Simulation summary

| compound | space group | case | method | remark | result |
|---|---|---|---|---|---|
| CsRbHgTe | F-43m | Sb substituting for Te, 1 in 8 | TASK | - | net spin magnetic moment per cell 1 Bohr magnetons |
| aluminium titanate | No. 36 | Zn_{Al} center (site 1 of 2), 1-in-12 replacement | AM05 | - | net spin magnetic moment per cell 1 Bohr magnetons; largest on-site spin moment 0.202 Bohr magnetons |
| wurtzite-stannite Ag2HgS4Sn | - | vanadium on the Sn site, 1-in-4 replacement | PBEsol | - | net spin magnetic moment per cell 0.926 Bohr magnetons; largest on-site spin moment 0.748 Bohr magnetons |
| Ti4AlN3 | P63/mmc | Fe substituting for Ti (6-fold site), 12.5% Fe | r2SCAN+rVV10 | - | net spin magnetic moment per cell 4.008 Bohr magnetons; largest on-site spin moment 3.522 Bohr magnetons |
| potassium hexafluoropalladate(IV) | No. 164 | Cu_{Pd} center, 1-in-6 replacement | r2SCAN | - | net spin magnetic moment per cell 1.004 Bohr magnetons; largest on-site spin moment 0.722 Bohr magnetons |
| Cl6LiOs | No. 12 | neutral H_{i} center, simulation box of 32 atoms | r2SCAN | doubtful | net spin magnetic moment per cell 0.284 Bohr magnetons; largest on-site spin moment 1.698 Bohr magnetons |
| rhombohedral arsenic(III) telluride | - | Cr_{Te} center (3-fold site), 1-in-21 replacement | r2SCAN+SOC | doubtful: the moment doesn't fit the electron count, so bands are partly filled on this k-mesh | net spin magnetic moment per cell 3.381 Bohr magnetons; largest on-site spin moment 3.485 Bohr magnetons; largest orbital moment magnitude on any atom 0.001 Bohr magnetons |
| Al3GaSb4 | No. 9 | Ti_{Al} center (site 1 of 3), 1-in-12 replacement | HSE06 | - | net spin magnetic moment per cell 1 Bohr magnetons; largest on-site spin moment 0.982 Bohr magnetons |
| MnO4Ti | No. 14 | neutral V_{Ti} center, simulation box of 36 atoms | rMS-RPBEl | - | net spin magnetic moment per cell 4 Bohr magnetons; largest on-site spin moment 2.626 Bohr magnetons |
| epsilon-indium(II) selenide | - | Be_{Se} center (site 2 of 2), 1-in-16 replacement | optB86b-vdW | doubtful | net spin magnetic moment per cell 0.194 Bohr magnetons; largest on-site spin moment 0.032 Bohr magnetons |
| CrLa2O6 | No. 15 | F_{O} center (site 3 of 3), 1-in-24 replacement | optB88-vdW | - | net spin magnetic moment per cell 1 Bohr magnetons; largest on-site spin moment 0.717 Bohr magnetons |
| AsP2Rb2 | No. 69 | Pb_{As} center, 1-in-6 replacement | MS1 | doubtful: the moment doesn't fit the electron count, so bands are partly filled on this k-mesh | net spin magnetic moment per cell 0.709 Bohr magnetons; largest on-site spin moment 0.120 Bohr magnetons |
| Mn3TeO8 | P2 | neutral O interstitial, 24-atom cell | HSE06 | - | net spin magnetic moment per cell 22 Bohr magnetons; largest on-site spin moment 3.509 Bohr magnetons |
| FePSe | P21/c | neutral P vacancy, 48-atom cell | r2SCAN+rVV10 | - | net spin magnetic moment per cell 5 Bohr magnetons; largest on-site spin moment 2.181 Bohr magnetons |
| Mg2N3P | No. 36 | Sb_{Mg} center, 1-in-16 replacement | TM | - | net spin magnetic moment per cell 0.999 Bohr magnetons; largest on-site spin moment 0.253 Bohr magnetons |
| zircon (ZrSiO4) | - | Mo_{Zr} center, 1-in-6 replacement | r2SCAN | - | net spin magnetic moment per cell 2 Bohr magnetons; largest on-site spin moment 1.406 Bohr magnetons |
| As4Cd2Ge | No. 62 | Mo_{Cd} center, 1-in-8 replacement | r2SCAN | - | net spin magnetic moment per cell 2 Bohr magnetons; largest on-site spin moment 1.471 Bohr magnetons |
| Al4As6GaIn | No. 156 | neutral As_{Ga} center, simulation box of 48 atoms | r2SCAN+D3(BJ) | - | net spin magnetic moment per cell 0.000 Bohr magnetons; largest on-site spin moment 0.000 Bohr magnetons |
| Ba2BiO6Ta | No. 148 | Re_{Ta} center, 1-in-4 replacement | GAM | - | net spin magnetic moment per cell 1.998 Bohr magnetons; largest on-site spin moment 1.459 Bohr magnetons |
| Sr4N2BrI | R-3m | neutral Sr vacancy (site 1 of 2), 32-atom cell | LDA | doubtful: the moment doesn't fit the electron count, so bands are partly filled on this k-mesh | net spin magnetic moment per cell 1.784 Bohr magnetons; largest on-site spin moment 0.515 Bohr magnetons |
| BeHgZnS3 | Imm2 | As substituting for S (next to 2 Be), 1 in 15 | BEEF-vdW | - | net spin magnetic moment per cell 0.999 Bohr magnetons; largest on-site spin moment 0.210 Bohr magnetons |
| CdMgSe3Zn | No. 156 | neutral V_{Zn} center, simulation box of 54 atoms | optPBE-vdW | doubtful: the moment doesn't fit the electron count, so bands are partly filled on this k-mesh | net spin magnetic moment per cell 0.924 Bohr magnetons; largest on-site spin moment 0.119 Bohr magnetons |
| Cs2ThCl6 | Fm-3m | Ba substituting for Cs, 1 in 8 | r2SCAN | - | net spin magnetic moment per cell 1 Bohr magnetons; largest on-site spin moment 0.207 Bohr magnetons |
| Ag2CaS4Sn | No. 121 | N_{S} center, 1-in-16 replacement | LDA | doubtful: the moment doesn't fit the electron count, so bands are partly filled on this k-mesh | net spin magnetic moment per cell 0.851 Bohr magnetons; largest on-site spin moment 0.357 Bohr magnetons |